DFT results

GaAs (gallium arsenide), vacancy-O pair (V_As–O_As), net spin 1 μB at charge -1 and 0 μB at charge -2, in a metastable form at charge -1
functional: HISS
remark: one charge is never the lowest (negative U); the same atoms are lower as another defect; one vibration describes it poorly; the carrier moves to other atoms on the way, and a lower barrier may exist; such barriers missed their lab check, and real ones can be far lower
Marcus capture barrier (hole capture at charge -2): 0.21 eV